Formula	Space group	Case	Theory	Remark	Result
gaseous Nb(NEt2)	-	name: (diethylamido)niobium	binary-encounter-Bethe (BEB) theory on G0W0 levels//ωB97X-D3(BJ)	not checked against measurements	σ_ion (total, electron impact, 50 eV) 22.1 Å²; σ_ion (total, electron impact, 70 eV) 22.6 Å²; σ_ion (total, electron impact, 100 eV) 21.5 Å²; σ_ion (total, electron impact, 200 eV) 16.6 Å²; σ_ion (total, electron impact, 500 eV) 9.55 Å²; σ_ion (total, electron impact, 1000 eV) 5.74 Å²
reactant complex of the gas-phase abstraction NbH3Cp2 + CH3 → NbH2Cp2 + CH4	-	doublet state	ωB97X-D3(BJ)	-	distance between the Nb and H atoms whose bond is broken in the reaction 1.73 Å; bond order (Mayer) of the Nb–H bond broken on going from reactants to products 0.86; C–H separation for the bond created by the reaction 3.51 Å; MBO of the C–H bond that forms in the reaction 0.00
HfZrO4	Pc	F on O's site next to Y on Hf's site, an ordered alloy, in its lowest form at each charge	HSE06	its two charges lie on unlike sites or axes; not checked against measurements	defect level E(0/-2) − Ev, hydrostatic strain with ΔV/V₀ = -1.5% 5.427 eV; defect level E(0/-2) − Ev, hydrostatic strain with ΔV/V₀ = +1.5% 5.329 eV; CTL (0/-2) referenced to the valence band edge, -2% in-plane biaxial strain on (001) 5.353 eV; CTL (0/-2) referenced to the valence band edge, +2% in-plane biaxial strain on (001) 5.342 eV; thermodynamic transition level ε(0/-2) relative to the valence band maximum, uniaxial stress along [100] giving -1% strain 5.350 eV; thermodynamic transition level ε(0/-2) relative to the valence band maximum, uniaxial stress along [100] giving +1% strain 5.400 eV
amorphous In-Ga-O with In:Ga = 1:5	-	O atom (neighbours Ga at 1.85 Å (which has 4 O), Ga at 1.91 Å (5 O), Ga at 2.10 Å (5 O); 2.45 Å from the defect) at interstitial H (charge -1; as H on metal; nearest metals Ga at 1.5 Å, Ga at 2.6 Å, Ga at 2.7 Å, In at 2.8 Å and Ga at 3.1 Å)	LAK ΔSCF on r2SCAN geometries	not checked against measurements; a learned potential made the glass; usually not the lowest form at this charge; includes a lasting rearrangement of the glass; without the cell's charged background, about 0.2 eV higher per unit of positive charge	O 1s core-level shift (CLS) from the mean O binding energy in the pristine film -0.66 eV
cubic IrAl	Pm-3m, No. 221	Nb_Ir	RPBE on r2SCAN geometries	-	μ(Nb) 0.31 μ_B
atomic Pt on a single ZrS₂ sheet (1T polytype, isolated adatom)	-	-	r2SCAN+rVV10	-	nearest-neighbor S distance at the saddle point of the minimum-barrier hop 2.23 Å; height above the topmost atom of the clean surface at the saddle point of the lowest-barrier hop 0.24 Å; q_Bader(TS), lowest-barrier hop -0.23 e; adatom local spin magnetic moment, magnitude, by Hirshfeld analysis at the saddle of the minimum-barrier hop 0.00 μ_B
amorphous Ga-Zn-O with Ga:Zn = 5:1	-	Ga atom (bonded to 4 O; 3.32 Å from the defect) at interstitial H (charge +1; as a hydroxyl; nearest metals Ga at 2.3 Å, Ga at 2.3 Å, Ga at 2.5 Å, Ga at 3.3 Å and Ga at 3.3 Å)	r2SCAN	not checked against measurements; a learned potential made the glass; without the cell's charged background, about 0.2 eV higher per unit of positive charge; with the core hole its sign may differ	initial-state Ga 1s binding energy relative to the average for gallium in the defect-free film 0.09 eV; initial-state Ga 1s core-level shift (CLS) from the same atom's binding energy in the pristine structure 0.28 eV
4H-SiC	P63mc	B on Si's site next to P on Si's site, 4H polytype, charge 0, Cs symmetry, local vibrational mode: the highest of 3 found about its light atoms, mostly of atoms other than the defect's P and B, in a phonon gap	r2SCAN	the defect has a further local mode, which wasn't calculated	higher of the kinetic energy distribution (KED) fractions for the 2 carbon atoms 1.82 Å from the defect's phosphorus 0.28; fraction of the mode's kinetic energy on a C atom 1.82 Å from the defect's P atom (smaller fraction of 2 such atoms) 0.27; squared amplitude of the normalized mass-weighted eigenvector on a C atom 1.85 Å from the defect P 0.14
CuAu-I Ga₀.₅Al₀.₅As	-	Niᵢ, atomically ordered alloy	r2SCAN with HSE06 band edges	a lower state may be missing	ZPL energy for electron capture by the +1 charge state 1.41 eV; lattice relaxation energy for electron capture by the +1 charge state 0.14 eV; ⟨ħω⟩ (e⁻ capture, initial q = +1) 31 meV; lower bound on the electron–phonon coupling strength (Huang–Rhys S) for electron capture at defect charge +1 4.4; classical electron capture barrier ΔEb (initial charge +1) 2.98 eV; photoluminescence linewidth at room temperature for recombination of a conduction-band electron with the defect in charge state +1 0.21 eV
HCOOH on substrate-free monolayer h-BN	-	molecular adsorption, coverage 0.74 nm⁻²	r2SCAN+rVV10	-	Q_Bader(adsorbate), net -0.03 e; VL shift upon adsorption 0.03 eV
clean Pt(111) surface	-	Si atom (in ClH2Si; bonded to 2 H and Cl, and to Pt of the surface) of the adsorbed product of the step SiH2Cl2 → SiH2Cl* + Cl*, adsorbed at a surface density of 0.94 × 10¹⁴ per cm²	r2SCAN on r2SCAN+rVV10 geometries	the program warned about the relaxation's electronic state; the product may have lower forms	Bader effective charge of silicon in the ground state 2.52 e; final-state Bader charge of Si, including the core-hole charge 1.42 e; screening electrons gained by the adsorbate with the core hole (Bader count, which overstates charge transfer) 1.22
loss of H from Mo((CH₃)₃CN)2(NH₃)* to give Mo((CH₃)₃CN)2(NH₂)* + H* on Mo/N-terminated β-Mo₂N(001)	-	-	optB88-vdW//rev-vdW-DF2	this method puts whole depositions too far uphill; the program warned about an electronic state	ΔrE for separately adsorbed species -0.73 eV
C-type yttrium oxide	-	Ca_Y–F_O complex, most favourable atomic arrangement for each defect charge	HSEsol	not checked against measurements	defect relaxation volume in charge state -1 at EF = E_VBM 4.8 Å³; relaxation volume for q = -1, EF at the CBM 0.5 Å³
initially clean monoclinic WO₃(001) with 2.8 O per nm² each replaced by 2 F	-	reaction O(surface) + 2 HF(g) → 2 F(surface) + H2O(g), 1.08 nm^2 surface supercell	rev-vdW-DF2//r2SCAN+rVV10	not checked against measurements	integral reaction energy at this coverage, averaged from zero coverage -0.70 eV; incremental reaction energy, averaged from 1.8 per nm² up to this coverage -0.69 eV
antimonselite (antimony selenide)	-	Agᵢ	r2SCAN+rVV10 with HSE06 band edges	a lower state may be missing; less sure for a partly filled d or f shell	(1-/1+) transition level above the valence band 1.08 eV; (1-/1+) transition level below the conduction band 0.33 eV
rs-GaN with 16.7 cation% Mg and 16.7 cation% Ge	-	zero pressure, one Ga₃₂Mg₈Ge₈N₄₈ SQS	PBEsol	the same calculation in r2SCAN+rVV10 missed its lab check	relative energy with respect to the wurtzite phase 615.4 meV per formula unit
amorphous In-Ga oxide (In:Ga = 1:2)	-	O atom (bonded to 3 Ga; 2.71 Å from the defect) at an O vacancy with two H 3.5 and 4.1 Å away (charge 0; as two H on metals; the missing O was bonded to 1 In and 2 Ga; the metals nearest to the vacant site are Ga at 2.0 Å, In at 2.0 Å, Ga at 2.3 Å, In at 3.0 Å and In at 3.5 Å)	r2SCAN	not checked against measurements; a learned potential made the glass; with the core hole its sign may differ	initial-state O 1s binding energy relative to the average for oxygen in the defect-free film -0.19 eV; initial-state O 1s core-level shift (CLS) from the same atom's binding energy in the pristine structure -0.21 eV
zinc-blende gallium antimonide	F-43m, No. 216	Cu_Ga, total magnetization (μB): 1 for q = -1, 0 for q = -2	HISS	depends on the cell's size; such values missed their lab check	vertical emission energy for radiative electron capture at charge state -1 0.76 eV; vertical optical ionization energy, electron to the conduction band, initial charge state -2 0.86 eV; vertical emission energy for radiative capture of a hole by the defect in charge state -2 0.22 eV; vertical valence-band-to-defect transition energy, initial charge -1 0.31 eV
wurtzite AlN	P63mc	Hf on Al's site next to Li on Al's site, charge 0, spin 1/2, about C1 symmetry, nucleus: Al with 4 N at 1.87 to 1.91 Å, 1.91 Å from the atom with the most spin	DD-PBE0 on HSE06 geometries	-	aluminum-27 nuclear quadrupole coupling eQV_zz/h 5.81 MHz; spin density integrated over the atom's Voronoi cell 0.001 electrons
amorphous InGaZnO_x (In/Ga/Zn molar ratio 5/1/6)	-	Zn atom (bonded to 4 O; 3.13 Å from the defect) at interstitial H (charge +1; as a hydroxyl; nearest metals Zn at 2.4 Å, In at 2.5 Å, In at 2.6 Å, In at 2.7 Å and In at 3.0 Å)	LAK on r2SCAN geometries	such values missed their lab check; a learned potential made the glass; the structure isn't a minimum in HSE06	⁶⁷Zn quadrupolar coupling constant C_Q 14.1 MHz
luzonite Ga3AlAs4	P-43m	I on As's site, an ordered alloy	r2SCAN	-	shortest I–Al separation, defect charge 0 2.70 Å; displacement of I from the lattice site in charge state 0 0.09 Å
monoclinic zirconia	-	Rh_Zr, charge 0, spin 1/2, about C1 symmetry, nucleus: O with 1 Rh at 1.97 Å and 2 Zr at 2.17 to 2.21 Å, 1.97 Å from the atom with the most spin	HSE06	-	local p-channel spin population (PAW-sphere projection) 0.081 electrons
indium impurity at the (11-21)[1-100] symmetric tilt boundary in hexagonal close-packed ruthenium	-	A = 0.84 nm² per solute	RPBE	only its sign in r2SCAN was checked against measurements	solute-induced change in the work of separation per solute atom in the Rice-Wang model, solute staying where cleavage leaves it (negative = embrittling) -1.83 eV
boron in place of an tantalum atom in amorphous Ta₅₀C₂₅N₂₅	-	avg. over sites	r2SCAN	not checked against measurements; a learned potential made the glass	substitution energy relative to bulk B and bulk Ta 2.06 eV